[LDA] Cd2ZnSeTe2 (Imm2), (010) surface, 8.7 Å film: electron affinity (EA) = 4.3 eV
[HSE06@PBE] (010)-oriented ordered GeS0.4Te0.6 surface (Cm, no. 8), 8.0 Å film: VBM depth below vacuum = 5.0 eV
[LDA] β-N4Si3 (P63/m, no. 176), substitutional oxygen impurity at the nitrogen site (site 2 of 2), 1 in 16 (remark: doubtful: it includes the strain energy of another functional's geometry): energy of substitution = 1.3 eV
[PBEsol] AsGaInP (P3m1, no. 156), substitutional zinc impurity at the gallium site (next to 4 As), 1 in 9: a = 4.050 Å, c lattice constant = 20.23 Å, average nearest-neighbor distance at the 4-coordinate dopant site = 2.452 Å, volume change per atom = -0.324 %
[rev-vdW-DF2] ordered Hf0.5Ti0.5S2 (P3m1, no. 156), substitutional indium impurity at the titanium site, 1 in 4: energy of substitution = 3.6 eV
[LDA] rutile HfO2 (P42/mnm): a = 4.777 Å, c lattice constant = 3.180 Å
[HSE06@PBE] (10-10)-oriented wurtzite SZn surface, 13.1 Å film: electron affinity (EA) = 3.3 eV [experiment: SZn (phase not stated): electron affinity 3.9 eV (300 K)]
[SCAN] ordered K1.5Na0.5Te (P-4m2, no. 115): average volume per atom = 42 Å^3/atom
[PBE+D3(BJ)] ordered Sn0.375Si0.125Ge0.5 (P-43m, no. 215), substitutional antimony impurity at the tin site, 1 in 12 (remark: doubtful: it includes the strain energy of another functional's geometry): energy of substitution = 0.6 eV
[WC] HgSe, (110) surface slab, about 9 Å thick, with Te for the outermost Se: electron affinity (EA) = 4.3 eV
[PBE] ordered Ta0.2Nb0.8N (Amm2, no. 38), substitutional zirconium impurity at the niobium site (site 1 of 4), 12.5% Zr: density of states within about 0.4 eV of the Fermi energy = 0.220 states/eV per atom
[HSE06@PBE] (110)-oriented BrCsF surface (I4/mmm, no. 139), 9.1 Å film: calculated minimum vertical band gap = 3.958 eV